Calculated properties

crystal  case  theory  remark  increase in infrared intensity per cell (equivalent single line of the same height) [km/mol]
hydroxylated α-cristobalite SiO2(101) (single silanols, 4.9 OH/nm²)  gain peak (mostly the O-H stretch of weakly hydrogen-bonded OH bonded to Si) in the infrared difference spectrum (after less before, reacting groups only, field normal to the surface, 20 cm-1 line width) of the step O-Ru(C5H5)* + H2O + H2O → O-Ru(OH)* + CpH + H2O (earlier: RuCp2 binds at O-H and loses Cp as CpH), in-plane cell area of 1.6 nm²  r²SCAN+rVV10  not checked against measurements; the product may have lower forms  18